{"compound": "tetragonal ScCu5S", "space_group": "P4/mmm", "system": "at the lattice parameters of ScPd5S", "method": "HSE06 hybrid DFT", "DOS near EF (about ±0.2 eV) [states/eV per atom]": 0.444}
{"compound": "tetragonal CoRh4Al5", "space_group": "P4/m", "method": "DFT (PBEsol)", "DOS near EF (about ±0.2 eV) [states/eV per atom]": 0.320, "G_VRH [GPa]": 111.7, "Hill-averaged Young's modulus [GPa]": 284.4, "elastic constant C11 [GPa]": 355.0, "elastic constant C12 [GPa]": 122.0, "elastic constant C13 [GPa]": 148.8}
{"compound": "tetragonal La2RuSe", "space_group": "P4/mmm", "method": "r2SCAN meta-GGA", "DOS near EF (about ±0.2 eV) [states/eV per atom]": 0.445}
{"compound": "orthorhombic BaInZn2Ge", "space_group": "Imm2", "method": "HSE06 hybrid DFT", "DOS near EF (about ±0.2 eV) [states/eV per atom]": 0.196}
{"compound": "hexagonal Ti6PdSn2", "space_group": "P-62m", "method": "HSE06 hybrid DFT", "DOS near EF (about ±0.2 eV) [states/eV per atom]": 0.634}
{"compound": "orthorhombic Ti2TaPd3Ge3", "space_group": "Amm2", "method": "r2SCAN meta-GGA", "DOS near EF (about ±0.2 eV) [states/eV per atom]": 0.463}
{"compound": "rhombohedral Ru2CoAl4", "space_group": "R-3m", "system": "uniaxial strain ε = +2% along [11-20]", "method": "BLYP", "DOS near EF (about ±0.2 eV) [states/eV per atom]": 0.503}
{"compound": "hexagonal Ti2CdC", "space_group": "P63/mmc", "method": "rev-vdW-DF2", "DOS near EF (about ±0.2 eV) [states/eV per atom]": 0.641}
{"compound": "tetragonal WRu2Co", "space_group": "P4/mmm", "method": "PBEsol+SOC", "DOS near EF (about ±0.2 eV) [states/eV per atom]": 0.878}
{"compound": "Y2LiSn", "space_group": "P4/mmm", "method": "revTPSS", "DOS near EF (about ±0.2 eV) [states/eV per atom]": 0.811, "mean Fermi speed [10⁵ m/s]": 3.109}
{"compound": "tetragonal Ti3Mo2Cu", "space_group": "P4/mmm", "method": "optB88-vdW", "DOS near EF (about ±0.2 eV) [states/eV per atom]": 1.133}
{"compound": "cubic NbRu2Cu", "space_group": "Fm-3m", "method": "AM05+SOC", "DOS near EF (about ±0.2 eV) [states/eV per atom]": 1.134, "mean Fermi speed [10⁵ m/s]": 3.274}
{"compound": "trigonal ZrPtS3Te", "space_group": "P3m1", "system": "at the lattice parameters of ZrHfS3Te", "method": "HSE06 hybrid DFT", "DOS near EF (about ±0.2 eV) [states/eV per atom]": 0.153}
{"compound": "rhombohedral Sn3S", "space_group": "R-3c", "method": "HSE12s+SOC", "DOS near EF (about ±0.2 eV) [states/eV per atom]": 0.452}
{"compound": "tetragonal HfNiGa", "space_group": "I4mm", "method": "HSE06 hybrid DFT", "DOS near EF (about ±0.2 eV) [states/eV per atom]": 0.493, "mean Fermi speed [10⁵ m/s]": 4.641, "G_VRH [GPa]": 59.10, "Hill-averaged Young's modulus [GPa]": 156.0, "elastic constant C11 [GPa]": 198.2, "elastic constant C12 [GPa]": 113.0}
{"compound": "orthorhombic NbCo5", "space_group": "Cmmm", "method": "r2SCAN meta-GGA", "DOS near EF (about ±0.2 eV) [states/eV per atom]": 0.654, "spin polarization near the Fermi level [%]": -59.81, "maximum atom-resolved spin moment [Bohr magnetons]": 1.762}
{"compound": "orthorhombic TaTi3Si4", "space_group": "Pmm2", "method": "HSEsol", "DOS near EF (about ±0.2 eV) [states/eV per atom]": 0.349}
{"compound": "hexagonal TaRu7", "space_group": "P-6m2", "method": "optB86b-vdW", "DOS near EF (about ±0.2 eV) [states/eV per atom]": 0.882}
{"compound": "SrAl", "space_group": "Cmcm", "method": "DFT-LDA", "DOS near EF (about ±0.2 eV) [states/eV per atom]": 0.977, "mean Fermi speed [10⁵ m/s]": 2.954}
{"compound": "MoIr3", "space_group": "P63/mmc", "method": "TPSS", "DOS near EF (about ±0.2 eV) [states/eV per atom]": 0.599}
{"compound": "rhombohedral Hf2W3Mn", "space_group": "R-3m", "method": "SCAN", "DOS near EF (about ±0.2 eV) [states/eV per atom]": 0.510}
{"compound": "tetragonal Ag2La3In", "space_group": "P4/mmm", "method": "r2SCAN+rVV10", "remark": "doubtful: the average over energy may be far from the value at the Fermi level itself, and can even change the other way", "DOS near EF (about ±0.2 eV) [states/eV per atom]": 0.982}
{"compound": "KRbAuBr3I", "space_group": "Pm", "method": "DFT-LDA", "DOS near EF (about ±0.2 eV) [states/eV per atom]": 0.387}
{"compound": "orthorhombic CoSi", "space_group": "Immm", "system": "at the lattice parameters of RuSi", "method": "DFT (PBEsol)", "DOS near EF (about ±0.2 eV) [states/eV per atom]": 0.737, "mean Fermi speed [10⁵ m/s]": 2.607, "spin polarization near the Fermi level [%]": -12.05, "maximum atom-resolved spin moment [Bohr magnetons]": 0.211}
{"compound": "1T-NbTe2", "space_group": "P-3m1", "method": "optB88-vdW", "DOS near EF (about ±0.2 eV) [states/eV per atom]": 0.722, "mean Fermi speed [10⁵ m/s]": 3.925}
{"compound": "orthorhombic TaTi2", "space_group": "Cmmm", "method": "HSE06 hybrid DFT", "DOS near EF (about ±0.2 eV) [states/eV per atom]": 1.572}
{"compound": "tetragonal Zr2Cu2Si2AsP", "space_group": "P4mm", "method": "DFT-LDA", "DOS near EF (about ±0.2 eV) [states/eV per atom]": 0.182}
{"compound": "orthorhombic OsOBr2", "space_group": "Immm", "system": "at the lattice parameters of OsOCl2", "method": "r2SCAN+rVV10", "DOS near EF (about ±0.2 eV) [states/eV per atom]": 0.226, "mean Fermi speed [10⁵ m/s]": 7.939}
{"compound": "Heusler Co2MnSb", "method": "DFT-LDA", "DOS near EF (about ±0.2 eV) [states/eV per atom]": 1.066, "mean Fermi speed [10⁵ m/s]": 2.252, "spin polarization near the Fermi level [%]": -53.18, "maximum atom-resolved spin moment [Bohr magnetons]": 3.187}
{"compound": "monoclinic Zr5Mo", "space_group": "C2/m", "system": "ε_biax = +2.4% in the (001) plane, all other strains zero", "method": "SG4", "DOS near EF (about ±0.2 eV) [states/eV per atom]": 1.416}
{"compound": "tetragonal Zr2PdNi3In2", "space_group": "P-4m2", "method": "HSE06 hybrid DFT", "DOS near EF (about ±0.2 eV) [states/eV per atom]": 0.567}
{"compound": "CaF2-type NiSi2", "system": "biaxial ε∥ = -0.75%, (110) plane", "method": "WC", "DOS near EF (about ±0.2 eV) [states/eV per atom]": 0.296, "mean Fermi speed [10⁵ m/s]": 6.452}